We ran PBE0@PBE on a neutral O vacancy (next to 3 Sn) in Sn3SiO8 [R-3] (24-atom cell) and found that its calculated widest gap near the Fermi level is 2.430 eV and its calculated gap between filled and empty levels is 2.430 eV.

When monoclinic GeSi5N8 [#6] is calculated with PBE+D3(BJ), the calculated widest gap near the Fermi level is 3.946 eV and the calculated gap between filled and empty levels is 3.946 eV.